DFT results

With revPBE, we obtain for tetragonal TiZrS$_4$ (I-4m2, No. 119) (remark: doubtful) a D(E) averaged from about 0.2 eV below to about 0.2 eV above E$_F$ of 0.082 states/eV per atom.
With DFT (r2SCAN), we obtain for monoclinic MoW$_3$VC$_4$N (Cm, No. 8) a D(E) averaged from about 0.2 eV below to about 0.2 eV above E$_F$ of 0.150 states/eV per atom.
With DFT-PBE, we obtain for rhombohedral SnSi$_4$C$_3$Ge$_2$ (R3m, No. 160) (P = 3 GPa) a D(E) averaged from about 0.2 eV below to about 0.2 eV above E$_F$ of 0.154 states/eV per atom.
With DFT (LDA), we obtain for W3Mo (P2/m) (-1.5% uniaxial strain along [100]) a D(E) averaged from about 0.2 eV below to about 0.2 eV above E$_F$ of 0.501 states/eV per atom and a uniaxial stress (+ tensile, − compressive) of -5.747 GPa.
With DFT-PBE, we obtain for trigonal Ga$_4$N$_3$P (P3m1, No. 156) ((10-10) biaxial strain, ε = -3%) a D(E) averaged from about 0.2 eV below to about 0.2 eV above E$_F$ of 0.048 states/eV per atom, an E$_{strained}$ − E$_{unstrained}$ of 22.10 meV/atom and an average in-plane stress (tensile positive) of -8.632 GPa.
With DFT (r2SCAN), we obtain for monoclinic Bi$_4$CuAu$_3$ (P2/m, No. 10) a D(E) averaged from about 0.2 eV below to about 0.2 eV above E$_F$ of 0.391 states/eV per atom.
With DFT (r2SCAN), we obtain for tetragonal GaSrNO$_2$ (P4/mmm, No. 123) (at the lattice parameters of SrFeNO$_2$) a D(E) averaged from about 0.2 eV below to about 0.2 eV above E$_F$ of 0.875 states/eV per atom.
Calculations on rhombohedral GeVCSn (R3m, No. 160) (P = 2 GPa) with rev-vdW-DF2 (remark: doubtful: the average over energy may be far from the value at the Fermi level itself, and can even change the other way) yield a D(E) averaged from about 0.2 eV below to about 0.2 eV above E$_F$ of 0.595 states/eV per atom.
With DFT-PBEsol, we obtain for PbCdSeTe (Amm2) a D(E) averaged from about 0.2 eV below to about 0.2 eV above E$_F$ of 0.121 states/eV per atom.
With DFT-PBEsol, we obtain for InAlO2 (R-3m) (on the lattice of HgAlO2) a D(E) averaged from about 0.2 eV below to about 0.2 eV above E$_F$ of 0.108 states/eV per atom.
With DFT (LDA), we obtain for trigonal PtVS$_2$Se$_2$ (P3m1, No. 156) a D(E) averaged from about 0.2 eV below to about 0.2 eV above E$_F$ of 0.460 states/eV per atom, a spin polarisation of the electronic states near the Fermi level of 68.77 % and a maximum site-projected spin moment of 1.171 Bohr magnetons.
Calculations on tetragonal NiTiSi$_2$ (P4/mmm, No. 123) with WC yield a D(E) averaged from about 0.2 eV below to about 0.2 eV above E$_F$ of 0.467 states/eV per atom.
Calculations on cubic CuAl (Pm-3m, No. 221) (starting from the P4/mmm structure) with DFT-PBE yield a D(E) averaged from about 0.2 eV below to about 0.2 eV above E$_F$ of 0.347 states/eV per atom, a Fermi velocity averaged over the Fermi surface of 9.032 10⁵ m/s and an energy relative to the CsCl-type phase of 0.00 meV/atom.
Calculations on rutile-type RuO$_2$ (+2% biaxial strain parallel to (001), zero out-of-plane strain) with DFT (LDA) yield a D(E) averaged from about 0.2 eV below to about 0.2 eV above E$_F$ of 0.600 states/eV per atom, an E$_{strained}$ − E$_{unstrained}$ of 15.61 meV/atom and an average in-plane stress (tensile positive) of 11.66 GPa.
Calculations on tetragonal HgPbCs$_2$Br$_6$ (P4/mmm, No. 123) (P = 1.5 GPa) with DFT-PBE (remark: doubtful) yield a D(E) averaged from about 0.2 eV below to about 0.2 eV above E$_F$ of 0.041 states/eV per atom.
With WC+SOC, we obtain for fcc Au a D(E) averaged from about 0.2 eV below to about 0.2 eV above E$_F$ of 0.301 states/eV per atom and a Fermi velocity averaged over the Fermi surface of 12.71 10⁵ m/s.
Calculations on TiMoS2Se2 (P3m1) with PBE+D3(BJ) (remark: doubtful) yield a D(E) averaged from about 0.2 eV below to about 0.2 eV above E$_F$ of 0.197 states/eV per atom.
With DFT-PBEsol, we obtain for rock-salt HfB (Fm-3m) a D(E) averaged from about 0.2 eV below to about 0.2 eV above E$_F$ of 0.545 states/eV per atom, a Fermi velocity averaged over the Fermi surface of 6.838 10⁵ m/s, a Voigt–Reuss–Hill shear modulus of 92.91 GPa, a VRH-averaged elastic modulus E of 238.3 GPa, a C$_{11}$ of 426.2 GPa and a C$_{12}$ of 60.46 GPa.
With LAK, we obtain for rhombohedral CuSn (R-3m, No. 166) a D(E) averaged from about 0.2 eV below to about 0.2 eV above E$_F$ of 0.334 states/eV per atom and a Fermi velocity averaged over the Fermi surface of 12.78 10⁵ m/s.
With DFT-PBE, we obtain for antiperovskite RhFe$_3$N (Pm-3m, No. 221) ((001) biaxial strain, ε = +0.5%) (remark: doubtful) a D(E) averaged from about 0.2 eV below to about 0.2 eV above E$_F$ of 0.791 states/eV per atom and a spin polarisation of the electronic states near the Fermi level of -53.96 %.
With DFT-PBEsol, we obtain for tetragonal SnIn$_5$AuCo (P4mm, No. 99) (P = 1.5 GPa) a D(E) averaged from about 0.2 eV below to about 0.2 eV above E$_F$ of 0.483 states/eV per atom, a spin polarisation of the electronic states near the Fermi level of -3.24 % and a maximum site-projected spin moment of 0.620 Bohr magnetons.
Calculations on hexagonal Co$_6$WTa (P-6m2, No. 187) ((0001) biaxial strain, ε = +0.75%) with DFT (LDA) yield a D(E) averaged from about 0.2 eV below to about 0.2 eV above E$_F$ of 0.944 states/eV per atom, an E$_{strained}$ − E$_{unstrained}$ of 2.332 meV/atom and an average in-plane stress (tensile positive) of 4.488 GPa.
With DFT-PBEsol, we obtain for cubic perovskite MoCaO$_3$ (P = 2 GPa) (remark: doubtful) a D(E) averaged from about 0.2 eV below to about 0.2 eV above E$_F$ of 0.337 states/eV per atom.
Calculations on TiCu (P-6m2) with DFT (LDA) yield a D(E) averaged from about 0.2 eV below to about 0.2 eV above E$_F$ of 0.989 states/eV per atom and a Fermi velocity averaged over the Fermi surface of 3.090 10⁵ m/s.